bromellite (beryllium oxide), Ir-on-Be substitution (IrBe) | r2SCAN | minimum Ir–Be interatomic distance in charge state -5: 2.17 Å | Ir off-site displacement, q = -5: 0.05 Å